Computed values

| Compound | Space group | System | Theory | Change in volume [%] |
|---|---|---|---|---|
| Ca2TaSnO6 | P4/mmm | at 2.5 GPa | DFT-LDA | -1.496 |
| Si3C2Ge | P3m1 | at 2 GPa | DFT (PBEsol) | -1.283 |
| PbTaTe3 | P63/mmc | at 1 GPa | DFT (PBEsol) | -1.882 |
| K5Cl4I | R-3m | at 1 GPa | DFT (PBEsol) | -5.053 |
| CdSiAsCl | P3m1 | at 6 GPa | rev-vdW-DF2 | -11.66 |
| Na2NbNO6 | R32 | at 5 GPa | DFT (PBEsol) | -14.15 |
| La2ScAlO6 | P4/mmm | at 2 GPa | r2SCAN meta-GGA | -1.036 |
| CsLaTi2S6 | P-6m2 | at 1.5 GPa | DFT (PBEsol) | -2.427 |
| AlB3N4 | P-6m2 | at 2 GPa | r2SCAN+D3(BJ) | -5.331 |
| AsSbSTe2 | R3m | at 2 GPa | PBE+D3(BJ) | -4.101 |
| ε-ZrH2 | I4/mmm | at 8 GPa | DFT (PBEsol) | -5.111 |
| NaEuZn2 | P4/mmm | at 2 GPa | DFT (PBE) | -7.316 |
| Ge6Si5C | P3m1 | at 10 GPa | DFT (PBEsol) | -9.149 |
| cinnabar-type mercuric telluride | - | at 3 GPa | DFT (PBEsol) | -7.879 |
| NaLiNbO2 | P3m1 | at 2.5 GPa | DFT (PBE) | -3.987 |
| PbSiGe2 | P3m1 | at 1.5 GPa | DFT (PBE) | -2.808 |
| Ti2NbTa2C5 | R3m | at 4.5 GPa | r2SCAN meta-GGA | -1.450 |
| GdYN2 | P-6m2 | at 5 GPa | DFT (PBEsol) | -3.415 |
| SnZnO2 | P4mm | at 0.5 GPa | r2SCAN+D3(BJ) | -1.611 |
| AgBiNCl | R3m | at 1.5 GPa | rev-vdW-DF2 | -2.092 |
| WCu5 | P6322 | at 3 GPa | r2SCAN meta-GGA | -1.526 |
| TaSbCl | P3m1 | at 8 GPa | PBE+D3(BJ) | -10.20 |
| yttrium tantalate | P-4m2 | at 5 GPa | DFT (PBEsol) | -2.502 |
| H-phase Ti2CS | - | at 4 GPa | DFT (PBE) | -2.119 |